Computed values

With r2SCAN, we obtain for the (110) surface of ScFe4Al (F-43m) (ending in half a plane of Fe over ScFe2Al) a tensile surface stress averaged over directions of 1.3 N/m.